## bare Ru(0001) surface, band of the Mo-Cl stretch of Cl bonded to Mo and Ru (one mode per cell) at the reacting site after the step MoOCl4 → MoOCl3* + Cl*, 1.0 nm² surface cell
rev-vdW-DF2 results
remark: the product may have lower forms
average interatomic distance in the bonds that stretch: 2.368 Å

## trivalent Si center back-bonded to two N atoms and one O atom near the Si(001)/Si2N2O interface, 3.4 Å into the amorphous Si2N2O from interface 2, total charge 0, reaction: Si-H + H2O → Si-OH + H2
r2SCAN+rVV10 results
remark: one path at one site in one model; not checked against measurements
initial-state energy EIS referenced to the isolated neutral passivated dangling bond and H2O(g): 0.07 eV
TS energy vs. isolated neutral passivated site + H2O(g): 1.82 eV
energy of the final state with respect to the neutral passivated site alone and a free H2O molecule: -0.47 eV

## gas-phase reaction Te(CF3)2 → Te(CF3) + CF3
ωB97M(2)//PBE0-D3(BJ) results
remark: spin-orbit coupling is treated only roughly
BDE at 298 K: 214.5 kJ mol⁻¹

## the aqueous cleavage of the Si-O bond of Si(OH)3-OAl(OH)3⁻ (a cluster model of a silicate of Al) by water, 3 further explicit waters, in pure water, associative path
ωB97M-V/C-PCM//B3LYP-D4 results
remark: this method missed its lab check; the change with temperature is unreliable; the metal has fewer neighbors than in many solids, so may react far more easily than its film; the metal may hold too few waters; forms with a further bridge, which can be much lower, were left out
log10 of the per-bond transition state theory rate in s⁻¹ at 80 °C in pure H2O: -4.8
log10 of the per-bond transition state theory rate in s⁻¹ at 160 °C in pure H2O: -3.5

## CaSi [Cmcm], Ca-Si divacancy
PBEsol + transition-state theory with r2SCAN vibrations results
remark: the same calculation in r2SCAN missed its lab check on diffusion in compounds
lg D of the migrating defect in the [001] direction (c axis), D in cm² s⁻¹, 300 °C: -11.2

## bare Mo(110) surface, bis(acetylacetonato)dioxomolybdenum adsorbed on a full inhibitor layer of butanethiol (bound by BuSH → C4H9S* + ½ H2; 5.9 per nm²), less one molecule per cell,, surface cell area 1.54 nm²
transition-state theory on rev-vdW-DF2//r2SCAN+rVV10 results
remark: not checked against measurements; with estimated vibrations
log10 k_des (k_des in s⁻¹) for desorption of the intact molecule at 150 °C: 11.9

## amorphous InGaZnO4, Ga atom (bonded to 4 O; to 5 O without the defect; 3.95 Å from the defect) at an O vacancy (charge +2; the missing O was bonded to 1 In, 1 Ga and 1 Zn; nearest metals In at 2.2 Å, Ga at 2.4 Å, Zn at 2.7 Å, Zn at 2.8 Å and In at 3.2 Å)
r2SCAN meta-GGA results
remark: not checked against measurements; a learned potential made the glass; without the cell's charged background, about 0.2 eV higher per unit of positive charge; with the core hole its sign may differ
Ga 1s binding energy shift without final-state effects, relative to the Ga average in the defect-free film: -0.17 eV
initial-state Ga 1s core-level binding energy shift relative to the same atom in the defect-free structure: -0.17 eV

## alpha-quartz SiO2 [No. 154], defect pair of oxygen-site sulfur and silicon-site boron (S_O–B_Si), charge -1, atom: Si with 3 O at 1.63 to 1.64 Å and 1 S at 2.04 Å, 2.0 Å from the defect
r2SCAN ΔSCF results
remark: such values missed their lab check; the frozen core may make Si's shifts 10 to 20% too large
ΔEB(Si 2p) relative to the perfect crystal: -1.68 eV
Si 2p BE shift due to initial-state effects, relative to the perfect lattice: -1.19 eV
final-state term of the Si 2p CLS (referenced to the defect-free bulk): -0.49 eV